1. Co2NiPt2 (R3m, #160): AM05 magnetic moment per atom 1.03 μB/atom
2. K2CaZrSe4 (P2/m): DFT (r2SCAN) atomic volume 28.1 Å3/atom
3. BaLaMn2S5 (P4/mmm, #123), +0.75% equibiaxial strain in (001): hybrid DFT (HSE06) calculated VBM–CBM gap 0.00 eV
4. GeHfO3 (R3m, #160): hybrid DFT (HSE06) a-axis lattice constant 5.753 Å, c 7.286 Å, density ρ 7.136 g/cm3, nearest-neighbor distance averaged over all atoms 1.978 Å
5. VCr2InB4 (Pmmm, #47): DFT (PBEsol) formation enthalpy -0.45 eV per atom
6. Ti3Co4 (I4/mmm): PET-OMat-S (machine-learned potential) lowest Γ-point phonon frequency excluding acoustic modes (imaginary reported as negative) 96.65 cm-1
7. MgFeRh4Al2 (P4/mmm): MACE-MPA-0 (machine-learned potential) C44 103.6 GPa, Poisson's ratio (Voigt–Reuss–Hill average) 0.284, speed of sound (longitudinal, polycrystalline) 6.188 km/s, aggregate shear-wave velocity VS 3.398 km/s, Debye temperature ΘD from the average sound velocity 468.9 K
8. C6H8As2O4S (P21/m): r²SCAN+D3(BJ) (remark: doubtful: two programs disagree under rVV10) electron effective mass m* 3.71 m_e
9. Ti3Ag3Pd2 (R-3m): SevenNet-l3i5 (machine-learned potential) atomic volume 16.8 Å3/atom
10. BaNa2GeSSe3 (P1): evGW0@r²SCAN calculated lowest direct bandgap 3.664 eV
11. Na2AgTlF6 (R3, #146): PET-MAD-S 1.6 (machine-learned potential) atomic volume 14.8 Å3/atom
12. Ni6AlSe2 (I4mm, #107): PET-OMat-S (machine-learned potential) lowest Γ-point phonon frequency excluding acoustic modes (imaginary reported as negative) 79.94 cm-1
13. Ti2AlC MAX phase, +4.5% equibiaxial strain in (10-10): HSE03 atomic volume 14.8 Å3/atom
14. Ca2Cu (Pnma): DFT (r2SCAN) average DOS within approximately ±0.4 eV of the Fermi level 0.673 states/eV per atom
15. FePtNi14 (Amm2, #38), -0.75% equibiaxial strain in (100): DFT (PBEsol) average DOS within approximately ±0.4 eV of the Fermi level 1.429 states/eV per atom, spin polarization near EF -59.20 %, largest atomic spin magnetic moment 2.734 Bohr magnetons, E(ε) − E(0) 1.687 meV atom⁻¹, average in-plane stress (σxx + σyy)/2 (tensile > 0) -3.593 GPa
16. NiVO4 (P2/c, #13), under an applied pressure of 1.5 GPa: DFT (PBEsol) atomic volume 9.0 Å3/atom
17. Ir2P3N (P2_1, #4): SevenNet-l3i5 (machine-learned potential) (remark: doubtful: it relaxed to a cell whose proportions differ from the given one's by over 8%) atomic volume 14.5 Å3/atom
18. C6H13ClN2 (Cmc21), at 3 GPa: r²SCAN+D4 hole conductivity effective mass (directional harmonic mean) 5.467 m_e
19. RbMg4Bi3 (P4/mmm, #123): r²SCAN+D4 hole conductivity effective mass (directional harmonic mean) 0.445 m_e
20. Mn2Fe3AlS8 (R-3m): DFT (PBEsol) atomic volume 15.7 Å3/atom
21. C13H11Br2N2Sb (Cm, #8), +1.6% equibiaxial strain in (001): DFT (PBEsol) E(ε) − E(0) 0.191 meV atom⁻¹, average in-plane stress (σxx + σyy)/2 (tensile > 0) 0.114 GPa
22. ScAgGe2 (P4/nmm, #129): PET-MAD-S 1.6 (machine-learned potential) (remark: without LO-TO splitting) highest phonon wavenumber at q = 0 (without LO–TO splitting) 235 cm-1
23. Ti4PdPtNi2Si4 (Pm), on the lattice of Hf4PdPtNi2Si4: TPSS hole conductivity effective mass (directional harmonic mean) 1.165 m_e
24. Ta2MnCuPt12 (I4/mmm, #139), -0.5% equibiaxial strain in (001): DFT (PBEsol) atomic volume 14.8 Å3/atom